formula	space group	theory	volume [Å³/atom]
cubic LiCa4Ga intermetallic	F-43m, cubic	r²SCAN	34.0
tetragonal ScCoGa5 intermetallic	P4/mmm, tetragonal	r²SCAN	15.8
trigonal Fe2Co3Ge (iron cobalt germanide)	P-3m1, trigonal	r²SCAN	11.6
rhombohedral ZnHfO3 (zinc hafnium oxide)	R3c, rhombohedral	r²SCAN	11.5